formula, system, theory, remark, result
clean W(110), "reaction [C6H5N]H* + Zr(NMe2)4 → [C6H5N]Zr(NMe2)3* + HNMe2 (Zr(NMe2)4 = tetrakis(dimethylamido)zirconium) at a full inhibitor layer of aniline (bound by aniline → C6H6N* + ½ H2; 2.7 per nm²), cell footprint 1.48 nm²", r2SCAN+rVV10, -, Bader partial charge on the reacting H atom in the transition-state structure 0.45 e; Bader partial charge on the reacting Zr atom in the transition-state structure 2.40 e
a-Al2O3 with a surface OH coverage of 7.2 per nm², "reaction O-H* + MoCl5 → O-MoCl4* + HCl at a full inhibitor layer of phenylphosphonic acid (bound by PhPO3H2 + OH* → PC6H6O3* + H2O; 3.6 per nm²), less one molecule per cell,, cell footprint 1.11 nm²", r2SCAN+rVV10, one patch of a glass that a learned potential made; the slab has a lower form, Bader partial charge on the reacting H atom in the transition-state structure 0.56 e; Bader partial charge on the reacting Mo atom in the transition-state structure 2.22 e; Bader partial charge on the reacting Cl atom in the transition-state structure -0.54 e
a-HfO2 with a surface OH coverage of 6.7 per nm², "reaction O-H* + Hf(MeCp)2Me(OMe) → O-Hf(MeCp)2Me* + MeOH (Hf(MeCp)2Me(OMe) = methoxo(methyl)bis(methylcyclopentadienyl)hafnium) at a full inhibitor layer of ethanol (bound by EtOH + OH* → C2H5O* + H2O; 5.9 per nm²), less one molecule per cell,, cell footprint 1.19 nm²", r2SCAN+rVV10, a spectator ligand has slipped on or left its metal; one patch of a glass that a learned potential made, Bader partial charge on the reacting H atom in the transition-state structure 0.62 e; Bader partial charge on the reacting Hf atom in the transition-state structure 2.31 e
Ru(0001) surface covered by disordered RuO2 with 3.8 OH/nm² (Ru native-oxide model), "reaction O-H* + Hf(NMe2)4 → O-Hf(NMe2)3* + HNMe2 (Hf(NMe2)4 = tetrakis(dimethylamido)hafnium) at a full inhibitor layer of acetylacetone (enol) (bound by Hacac + OH* → C5H7O2* + H2O; 2.5 per nm²), cell footprint 1.57 nm²", r2SCAN+rVV10, its electronic state is in doubt; one patch of a glass that a learned potential made, Bader partial charge on the reacting H atom in the transition-state structure 0.58 e; Bader partial charge on the reacting Hf atom in the transition-state structure 2.51 e; Bader partial charge on the reacting N atom in the transition-state structure -1.20 e
"TiN(111) ending in a complete oxygen layer at the would-be nitrogen sites, with every third O atom bonded to H", "reaction C5H13O3Si* + H2O → C5H14O3Si + OH* at a full inhibitor layer of trimethoxy(propyl)silane (bound by Si(nPr)(OMe)3 + H* → SiC5H13O2* + CH4O; 1.8 per nm²), cell footprint 1.62 nm²", r2SCAN+rVV10, -, Bader partial charge on the reacting H atom in the transition-state structure 0.66 e